DFT results

Task: estimate the r2SCAN meta-GGA result for Al4ZnBa2Ge3 in P-4m2.
Answer: electrons per atom (filled shells, Ge 4s) 1.4, band centre from the Fermi level (filled shells, Ge 4s) -9.07 eV, electrons per atom (filled shells, Ge 4p) 3.2 and band centre from the Fermi level (filled shells, Ge 4p) -3.55 eV

Q: What does r2SCAN meta-GGA give for WNaSbO6 in Imma?
A: The electrons per atom (filled shells, W 5d) is 3.0, the band centre from the valence band top (filled shells, W 5d) is -4.13 eV, the electrons per atom (filled shells, Sb 5s) is 0.6, the band centre from the valence band top (filled shells, Sb 5s) is -8.10 eV, the electrons per atom (filled shells, Sb 5p) is 1.0 and the band centre from the valence band top (filled shells, Sb 5p) is -4.74 eV.